Simulation summary

Crystal	Space group	Method	Result
Ba4InAs3Te(110)	Cmmm	the study of adsorption in HSE06 (starting from r2SCAN+rVV10's structures)	hybrid-DFT (HSE06) adsorption energy for *O 0.04 eV; hybrid-DFT (HSE06) adsorption energy for *S -1.11 eV; HSE06 adsorption energy of O relative to that of S 1.15 eV
NaRhSi	P4/nmm	r2SCAN	cell volume per atom 18.4 Å^3/atom
TlLa15BiIn15O48	P1	HSE06	calculated band gap Eg 2.06 eV
Ga15PbSnSb15	Cm	r2SCAN+rVV10	net magnetic moment μ 0.00 μ_B/atom